Calculated properties

Formula; Space group; Case; Theory; Result
(1 0 0)-oriented Ti3Pt2NiGe3 surface; Imm2; t_film = 8.2 Å; DFT-HSE06; calculated minimum vertical band gap 0.276 eV
Hf3Ti2S4Se6; Cm; -; vdW-DF; calculated minimum vertical band gap 0.271 eV
SnGe2Si2; C2/m; (100) surface, 10.1 Å film, hydrogen-capped; HSE03; calculated minimum vertical band gap 1.202 eV
(11-20)-oriented CdZn2STe2 surface; P3m1; t_film = 4.2 Å; PBEsol+D3(BJ); calculated minimum vertical band gap 2.576 eV
Sb6S4Se2Te3; Cm; two-dimensional structure, layer count 2; HSE06+D3(BJ); "calculated minimum vertical band gap 0.711 eV; hole conductivity effective mass (directional harmonic mean) 0.542 m₀"
BaBF5; Pmn2_1; -; DFT-HSE06; calculated minimum vertical band gap 9.868 eV
(1 0 0)-oriented arsenopyrite-type rhodium diphosphide surface; P2_1/c; t_film = 15.8 Å; DFT-HSE06; calculated minimum vertical band gap 0.536 eV
(0 1 0)-oriented Rb2HOBr surface; P2_1/m; t_film = 8.8 Å; HISS; calculated minimum vertical band gap 5.347 eV
(1 1 0)-oriented AgInHfS3 surface; Cmcm; t_film = 7.0 Å; DFT-HSE06; calculated minimum vertical band gap 1.687 eV
Ba3MgGe2; Ibam; -; DFT-HSE06; calculated minimum vertical band gap 0.476 eV
AuTlBr4; C2/m; two-dimensional structure, layer count 4; DFT-r2SCAN; calculated minimum vertical band gap 1.090 eV
(11-20)-oriented MgHg3ZnTe5 surface; R3m; t_film = 4.5 Å; DFT-r2SCAN; calculated minimum vertical band gap 1.980 eV